formula  space group  method  result
Al(NO3)2F  Cmcm, no. 63  r2SCAN+rVV10  net magnetic moment μ 0.00 μB per atom
(1 0 1) defect chalcopyrite zinc gallium selenide surface  -  r2SCAN+rVV10  surface energy per unit area 0.62 J/m2
(1 0 2) Hg2AsBr surface  I-42d, no. 122  r2SCAN+rVV10  surface energy per unit area 0.25 J/m2
FeMo2O4  I41/amd, no. 141  HSE06 hybrid DFT  average altermagnetic spin splitting (HSE06) 0.059 eV